1. orthorhombic AlGaZn₂Ca(100) surface (Imm2), thickness t = 12.2 Å: PBEsol work function 4.0 eV
2. tetragonal PdMg₅(101) surface (P4/mmm), thickness t = 12.4 Å: r2SCAN+SOC (remark: doubtful: it includes the strain energy of another functional's geometry) surface energy 0.9 J/m2
3. gurimite (barium orthovanadate), Zr-on-Ba substitution (6-fold site), 8.33% Zr doping: PBEsol (remark: doubtful: the cell's symmetry or starting geometry may have kept it from a lower structure) largest spin moment on one atom 0.222 μB
4. hexagonal magnesium boron nitride (Mg₃BN₃) (P6₃/m): MVS hole mass (harmonic mean over directions) 1.962 m_e
5. monoclinic SnTiHfS₆ (Cm): PET-OMat-S+D3(BJ) (machine-learned potential) (remark: without LO-TO splitting) highest zone-center phonon frequency 352 cm-1
6. hexagonal SnZnNb₄C₂ (P6̄m2): PBEsol bulk modulus 174 GPa
7. K2CdSn (Cmcm), neutral Sn-on-Cd antisite, 32-atom cell: AM05 (remark: doubtful: the moment doesn't fit the electron count, so bands are partly filled on this k-mesh) calculated gap between filled and empty levels 0.000 eV
8. monoclinic Al₇Ga₅ (C2/m): r²SCAN density of states within about 0.4 eV of the Fermi level 0.366 states/eV per atom
9. trigonal ZrHf₂S₂Se₄ (P3m1), neutral vacancy on the Se sublattice (site 4 of 4), periodic cell with 36 atoms: r2SCAN+rVV10 (remark: doubtful: the moment doesn't fit the electron count, so bands are partly filled on this k-mesh) calculated gap between filled and empty levels 0.000 eV
10. Ba15LaBi4Se8 (Pm): HSE06 density of states within about 0.4 eV of the Fermi level 0.581 states/eV per atom
11. monoclinic Ga₂Au₄Y₃(010) surface (C2/m), thickness t = 9.0 Å: HSE12s calculated band gap 0.0 eV
12. IrPdGe2 (Pmn21), (100) surface, 5.4 Å film: HISS+SOC work function 4.8 eV